DFT results

We ran r2SCAN+rVV10 on a tetragonal P4mm PbZr0.5Ti0.5O3(001) ferroelectric capacitor with Cu(001) electrodes under short-circuit boundary conditions (17 cation planes thick, ending in PbO, ordered alloy, fcc Cu strained to fit the film, single domain, planes counted from the interface that the polarization points away from) (remark: not checked against measurements; an interface reacted) and found that its mean cation Bader charge q_Bader in cation plane 7 is 1.40 e, its mean cation Bader charge q_Bader in cation plane 8 is 2.46 e, its mean cation Bader charge q_Bader in cation plane 9 is 1.40 e, its mean cation Bader charge q_Bader in cation plane 10 is 2.46 e, its mean cation Bader charge q_Bader in cation plane 11 is 1.40 e and its mean cation Bader charge q_Bader in cation plane 12 is 2.46 e.
When a shorted capacitor of polar (Pca21) HfO2 (001) between RhAl(110) electrodes (8 cation planes thick, CsCl-type RhAl strained to fit the film, abrupt single-domain model, polarization counted from cubic fluorite, planes counted from the interface that the polarization points away from) is calculated with r2SCAN+rVV10 (remark: not checked against measurements), the mean cation Bader charge q_Bader in cation plane 7 is 2.65 e and the mean cation Bader charge q_Bader in cation plane 8 is 2.40 e.